Task: estimate the r2SCAN+rVV10 result for the P42/mnm MgF2(110)/I-42d CdGeAs2(101) interface.
Answer: work per unit area to separate the interface into two free surfaces 0.387 J m-2, minimum interfacial distance 2.39 Å and interface dipole (ID) -0.0190 eV

Q: What does r2SCAN+rVV10 give for Pt(001) on a fluorite-type CaF2(110) substrate (remark: this method failed a lab check: a work of adhesion's change between two substrates)?
A: The reversible work per unit area to separate the interface into two free surfaces is 0.640 J m-2, the metal–substrate work of adhesion Wa (not exceeding 2σ_metal) is 0.639 J m-2 and the wetting angle is 138 degrees.

Task: estimate the r2SCAN+rVV10 result for the Fm-3m NbN(100)/P63/mmc Dy(0001) interface.
Answer: work per unit area to separate the interface into two free surfaces 2.74 J m-2, minimum interfacial distance 2.30 Å and work function of NbN minus that of Dy -0.188 eV

Q: What does r2SCAN+rVV10 give for Fm-3m BaSe(100) on Pm-3m CsPbF3(100)?
A: The work per unit area to separate the interface into two free surfaces is 0.659 J m-2, the minimum interfacial distance is 2.70 Å and the interface dipole (ID) is 1.63 eV.

Q: What does r2SCAN+rVV10 give for P212121 GeF2(100) on C2/m MgV2O6(001)?
A: The work per unit area to separate the interface into two free surfaces is 0.443 J m-2, the minimum interfacial distance is 1.79 Å and the interface dipole (ID) is 0.338 eV.

Q: What does r2SCAN+rVV10 give for the P63/mmc NiSb(10-10)/I41/a CaWO4(001) interface (remark: this method failed a lab check: work of separation)?
A: The work per unit area to separate the interface into two free surfaces is 0.286 J m-2.

Task: estimate the r2SCAN+rVV10 result for the R-3c LaAlO3(10-14)/Pnma NdGaO3(100) interface.
Answer: work per unit area to separate the interface into two free surfaces 3.71 J m-2, minimum interfacial distance 1.91 Å and interface dipole (ID) -0.447 eV

Q: What does r2SCAN+rVV10 give for the Fm-3m Pt(100)/Fm-3m KCl(100) interface (remark: this method failed a lab check: work of separation)?
A: The work per unit area to separate the interface into two free surfaces is 0.578 J m-2.

Task: estimate the r2SCAN+rVV10 result for I41/amd Mo2N(001) on I4/mmm SnF4(001) (remark: this method failed a lab check: work of separation).
Answer: work per unit area to separate the interface into two free surfaces 1.18 J m-2

Task: estimate the r2SCAN+rVV10 result for the Fm-3m BaS(100)/R-3m Ba2NF(10-14) interface.
Answer: work per unit area to separate the interface into two free surfaces 0.411 J m-2, minimum interfacial distance 2.77 Å and interface dipole (ID) 0.388 eV

Task: estimate the r2SCAN+rVV10 result for Fd-3m TiW(111) [bcc (111)] on P-3m1 CaZn2P2(0001) (remark: this method failed a lab check: work of separation).
Answer: work per unit area to separate the interface into two free surfaces 2.90 J m-2

Q: What does r2SCAN+rVV10 give for the Fd-3m ZrMo2(110)/Fm-3m CdF2(110) interface (remark: this method failed a lab check: work of separation)?
A: The work per unit area to separate the interface into two free surfaces is 3.09 J m-2.